| Formula | Space group | Case | Theory | Remark | Result |
|---|---|---|---|---|---|
| sudovikovite (PtSe2) | - | under +1.5% of biaxial strain in the (0001) plane | DFT (PBE) | doubtful: the average over energy may be far from the value at the Fermi level itself, and can even change the other way | density of states within about 0.4 eV of the Fermi level 0.256 states/eV per atom |
| HfTaC2 | R-3m, No. 166 | - | DFT-LDA | - | density of states within about 0.4 eV of the Fermi level 0.267 states/eV per atom |
| WGe2 | I4/mmm, No. 139 | neutral W on the Ge site, 27-atom cell | r2SCAN+rVV10 | - | density of states within about 0.4 eV of the Fermi level 0.309 states/eV per atom |
| MgCu5S6 | Cm, No. 8 | - | RPBE | - | density of states within about 0.4 eV of the Fermi level 0.760 states/eV per atom |
| Ti2CoNi3Si6 | Amm2 | neutral Ni vacancy (site 1 of 2), 24-atom cell | DFT-LDA | doubtful: the average over energy may be far from the value at the Fermi level itself, and can even change the other way | density of states within about 0.4 eV of the Fermi level 0.395 states/eV per atom |
| Ni2Ge | P63/mmc | - | DFT (PBE) | - | density of states within about 0.4 eV of the Fermi level 0.581 states/eV per atom |
| KBi2 | Fd-3m | - | SCAN | doubtful: the k-mesh, or the interpolation on it, may be too coarse | density of states within about 0.4 eV of the Fermi level 0.268 states/eV per atom |
| WSTe | P3m1 | - | r2SCAN meta-GGA | - | density of states within about 0.4 eV of the Fermi level 0.057 states/eV per atom |
| ε-HfH2 | - | - | r2SCAN+rVV10 | - | density of states within about 0.4 eV of the Fermi level 0.186 states/eV per atom |
| HfVO4 | Cmmm, No. 65 | Ti on the Hf site, 1 in 4 | DFT (PBE) | - | density of states within about 0.4 eV of the Fermi level 0.411 states/eV per atom; spin polarisation near the Fermi level 98.76 %; net spin moment of the cell 4 μB; largest spin moment on one atom 1.018 μB |
| MnOF | Pnma | - | rev-vdW-DF2 | - | density of states within about 0.4 eV of the Fermi level 0.213 states/eV per atom; spin polarisation near the Fermi level 98.91 %; largest spin moment on one atom 3.701 μB |
| Ti2AlN MAX phase | - | Ga on the Al site, 12.5% Ga | DFT (PBEsol) | - | density of states within about 0.4 eV of the Fermi level 0.441 states/eV per atom |
| Ti3AlC2 MAX phase | - | B on the C site, 25% B | DFT (PBEsol) | - | density of states within about 0.4 eV of the Fermi level 0.460 states/eV per atom |
| Ca3Hf3Sn2C2 | P-4m2, No. 115 | Ta on the Hf site (site 1 of 2), 8.33% Ta | r2SCAN meta-GGA | - | density of states within about 0.4 eV of the Fermi level 0.429 states/eV per atom |
| WNbS2Se2 | P3m1 | Cr substituting for Nb, 1 in 4 | vdW-DF-cx | - | density of states within about 0.4 eV of the Fermi level 0.309 states/eV per atom; spin polarisation near the Fermi level -27.10 %; net spin moment of the cell 1.774 μB; largest spin moment on one atom 1.446 μB |
| SbI4 | Imma, No. 74 | - | PBEsol+D3(BJ) | doubtful | density of states within about 0.4 eV of the Fermi level 0.695 states/eV per atom |